r²SCAN run on O-vacancy defect near the interface of an amorphous La2O3 film on amorphous SiO2, distance from interface 1 into the amorphous La2O3: 1.8 Å (remark: one site in one model; a metastable level in HSE06; the glass itself may hold the carrier; a lower electronic state wasn't relaxed; a nearby site is lower; a lower state of another sort isn't counted; the same calculation in HSE06 missed its lab check) finished: Fermi level above the amorphous La2O3 VBM at which charge states +1 and 0 have equal formation energy = 3.47 eV